Simulation summary

Within r2SCAN with HSE06 band edges, Ca-site Li (Li_Ca) in Ca1 In2 O4 (Fd3̄m) (remark: further charges may be stable) is found to have a number of unpaired electrons in the 0 charge state of 1 and a number of unpaired electrons in the -1 charge state of 0.00.